Computed values

| Crystal | Symmetry | Theory | Remark | Energy of mixing from Y3SbO6 and Y3LaO6 in the R-3 structure [meV/atom] |
|---|---|---|---|---|
| Y$_6$LaSbO$_{12}$ | R$\bar{3}$ | hybrid DFT (HSE06) | doubtful: it includes the strain energy of another functional's geometry | 9.355 |